When tetragonal CuHg2GaS4 (I-4, #82) is calculated with DFT-HSE06, the theoretical band gap is 1.0 eV.
When triclinic Ba5La3Ga4O16 (P1, #1) is calculated with r2SCAN+rVV10, the elongation of the equilibrium shape is 1.02, the flatness of the equilibrium shape is 1.109, the share of the equilibrium shape on its main form of face is 14 %, the mean surface energy of the equilibrium shape is 1.06 J/m², the formation energy of a 5 nm particle is -2.766 eV per atom and the sphericity of the equilibrium shape is 0.95.
We ran HSE06 with spin-orbit coupling where it matters, over all directions on orthorhombic Mg2CdO3 (Cmc21, #36) and found that its electron effective mass is 0.35 electron masses.
When CaPt (Cmcm) is calculated with DFT-r2SCAN, the bulk modulus is 66 GPa.
We ran DFT-r2SCAN on Sr4Sn11MoO16 (P1) and found that its magnetic moment is 0.1 μB per atom.
When orthorhombic AgAlTeSe (I212121, #24) is calculated with an optimally tuned hybrid with spin-orbit coupling, the theoretical band gap is 2.4 eV.
When orthorhombic PbTeSe3 (Pnma, #62) is calculated with DFT-HSE06, the theoretical least direct gap is 0.58 eV and the theoretical band gap with spin-orbit coupling is 0.39 eV.
When orthorhombic Al5Sb3Te3 (110) (Pmm2, #25) is calculated with the study of adsorption in HSE06 (starting from r2SCAN+rVV10's structures), the adsorption energy of H by HSE06 is -0.06 eV.
We ran DFT-r2SCAN on orthorhombic Sc5Pt6Cd (Immm, #71) and found that its bulk modulus is 145 GPa.
When Cu on Sc's site in Sc2Se3 (Fddd) is calculated with the study of a defect (r2SCAN, against HSE06's band edges, with one trapped carrier's self-interaction removed), the defect's formation energy in mid-gap, under the growth that favours it is 0.74 eV and the defect's formation energy in mid-gap on its cheapest site, under the growth that favours it is 0.74 eV.
We ran optB86b-vdW on trigonal tungsten sulfoselenide (P-3m1, #164) and found that its formation energy is -0.7 eV per atom.
In the lab, Ta3P (P42/n) shows a density of 14.746 g/cm³ (X-ray). We ran DFT-r2SCAN on tetragonal Ta3P (P42/n, #86) and found that its density is 14.68 g/cm³, its cohesive energy is 7.48 eV/atom and its states at Fermi level is 0.502 per eV per atom.